Calculations on W₂MoSe₄Te₂ (#156) (+1.5% biaxial strain in the (0001) plane) with r2SCAN+D3(BJ) yield an electron effective mass m* of 0.43 mₑ. With r2SCAN+D3(BJ), we obtain for ordered GaTe₀.₅Se₀.₅ (#156) a K0 of 30 GPa. With PET-OMat-S (machine-learned potential), we obtain for TiSn₄C₅ (#156) (remark: without LO-TO splitting) a highest optical phonon frequency at Γ of 691 cm^-1. Calculations on AsNO (#24) (on the lattice of PNO) with LDA yield a polycrystalline shear wave velocity of 1.992 km s⁻¹ and a ΘD (elastic) of 291.8 K. Calculations on RhNi₇ (#225) with WC yield a net magnetic moment μ of 0.7 μB/atom. Calculations on Fe4Co2PdNi (P4mm) with PBEsol yield a density of electronic states g(E) within roughly 0.2 eV on either side of the Fermi level of 0.950 states/eV per atom, a DOS spin polarization near EF of -68.32 % and a maximum spin magnetic moment on a single atom of 2.826 Bohr magnetons. Calculations on Cr₅W₂ (#139) with revTPSS (remark: doubtful: it includes the strain energy of another functional's geometry) yield a ΔHf of 0.1 eV per atom. With LDA, we obtain for MoFe₃ (#63) a net magnetic moment μ of 1.3 μB/atom. With MACE-MPA-0 (machine-learned potential), we obtain for K2Rb2TeSe (Imma) a V/N of 46 Å³ per atom. With PBEsol, we obtain for WNi8 (I4/mmm) a V/N of 11 Å³ per atom. Calculations on NbAgGe2 (P4/nmm) with LAK yield a ΔHf of 0.0 eV per atom. Calculations on C4H10N2S4 (P21/c) with rVV10 (remark: doubtful) yield a harmonic average of the effective mass of holes over crystal directions of 1.311 mₑ.